DFT results

Formula & Space group & Functional & Result \\
\hline
MgTiN$_2$ & R$\bar{3}$m & DFT-HSE06 & formation energy -1.4 eV atom⁻¹ \\
Lu$_{12}$Co$_5$Pd$_2$ & Imm2 & DFT-r2SCAN & theoretical density 10.59 g/cm^3; decomposition energy (negative if stable) 77 meV per atom; crystal binding energy relative to isolated atoms 4.65 eV atom⁻¹; DOS at E$_F$ 0.77 per eV per atom \\
Ba(OH)$_2$ & P2$_1$ & r²SCAN+rVV10 & magnetic moment 0.0 μB/atom \\
Ca$_3$Fe$_2$O$_5$Br$_2$ & Cmmm & r²SCAN linear response, mean field & mean-field T_N from linear-response exchange constants 1276 K \\